First-principles data

r2SCAN+rVV10//rev-vdW-DF2 run on MoOF4 adsorbed on Mo(110) precovered with 10.7 CO per nm², 1.12 nm² cell (remark: a rough estimate, and no saddle; the path's top lies elsewhere) finished: energy cost of forcing the molecule through the layer, with respect to the gas = -0.16 eV
r2SCAN+rVV10//rev-vdW-DF2 run on MoBr4 adsorbate on a tetragonal MoSi2(112) slab with Si termination and a pre-existing Br adlayer of 6.5 atoms nm⁻², cell cross-section 1.24 nm^2 (remark: the layer has a lower arrangement that the search missed; a rough estimate, and no saddle; the path's top lies elsewhere) finished: energy cost of forcing the molecule through the layer, with respect to the gas = 1.83 eV